First-principles data

α-cristobalite SiO2(101) with 4.9 single silanols per nm², band of the bend of OH bonded to Hf (mixed with the torsion of OH bonded to Si; the higher in wavenumber of 2 such; one mode per cell) at the reacting site after the step O-Hf(C5H5)(OH)2* + H2O → O-Hf(OH)3* + CpH (earlier: HfCp(NMe2)3 binds at O-H and loses NMe2 as HNMe2, then H2O replaces the grafted group's NMe2 with OH, releasing HNMe2 (twice)), 1.6 nm² cell by r2SCAN+rVV10 (remark: the product may have lower forms; less sure, as it couples to atoms that were held) => band composition (share of the assigned motion) 55 %
cleavage of Si2Cl6* to 2 SiCl3* on Si-terminated Mo3Si(110) at 3.0 PF3 nm⁻² precoverage, slab area 1.35 × 10⁻¹⁴ cm² per cell by r2SCAN+rVV10//rev-vdW-DF2 (remark: the same calculation in rev-vdW-DF2 missed its lab check on clean surfaces' barriers; the layer rearranges into a higher form than its reference, and a lower one may exist; only an estimate, as no saddle converged; it binds differently on the clean surface; the clean surface's value is doubtful) => coverage-induced shift of the transition-state energy from its clean-surface value, both relative to the gas phase 0.47 eV